## Zr<sub>3</sub>SiN (Cmcm, orthorhombic), (100) surface plane, slab thickness = 3.4 Å
r2SCAN meta-GGA results
work function: 3.18 eV

## MgAu6Zn5 (Immm), (001) surface, 19.7 Å film
r2SCAN+SOC results
work function: 4.87 eV

## Mn-Ni compound MnNi<sub>5</sub> (P-62m, hexagonal), (10-10) surface plane, slab thickness = 14.8 Å
r2SCAN meta-GGA results
work function: 4.20 eV

## lanthanum copper aluminum silicide (La<sub>2</sub>CuAl<sub>6</sub>Si<sub>4</sub>) (R-3m, rhombohedral), (10-11) surface plane, slab thickness = 10.8 Å
HSEsol results
work function: 3.56 eV

## Li-Nb-Ir-Al compound LiNbIrAl (F-43m, cubic), (110) surface plane, slab thickness = 10.8 Å
rev-vdW-DF2 results
work function: 3.85 eV

## V-Mo compound V<sub>9</sub>Mo<sub>2</sub> (C2/m, monoclinic), (110) surface plane, slab thickness = 4.0 Å
DFT (PBEsol) results
work function: 4.11 eV

## Ta-Nb-Mo compound TaNb<sub>2</sub>Mo<sub>3</sub> (Amm2, orthorhombic), (010) surface plane, slab thickness = 9.6 Å
DFT (PBEsol) results
work function: 3.94 eV

## Co-Pd-Ni compound Co<sub>3</sub>Pd<sub>2</sub>Ni<sub>3</sub> (R3m, rhombohedral), (11-20) surface plane, slab thickness = 6.4 Å
DFT (PBEsol) results
work function: 4.63 eV